Computed values

Au2AgZn4 (R-3m, no. 166) by DFT (PBEsol) → lowest zone-center optical phonon frequency (negative if imaginary) 38.50 cm^-1
SnSi3S4Te4 (P1, no. 1) by r2SCAN+D3(BJ) → ρ 3.839 g/cm³, mean nearest-neighbour distance 2.285 Å, lattice parameter along the a axis 6.803 Å, unit-cell parameter c 7.872 Å, avg. distance from Si to its 2 NNs 2.142 Å, avg. distance from Sn to its 2 NNs 2.442 Å
Ta2InSe2S2 (100) (Imm2, no. 44), 6.8 Å thick film by DFT (PBEsol) → density of states within about 0.2 eV of the Fermi energy 0.190 states/eV per atom
cubic molybdenum monocarbide (Fm-3m, no. 225) by r2SCAN meta-GGA → volume 10.4 A^3/atom